DFT results

Q: What does r2SCAN+rVV10 give for the reaction B2H6(g) → BH3* + BH3(g) (dissociative adsorption) at the two atoms of one dimer (bare Ge and bare Ge) on otherwise H-covered Si(001)-2×1 (2.36 nm² cell)?
A: The B-Ge bond length of the newly formed bond in the product is 2.12 Å.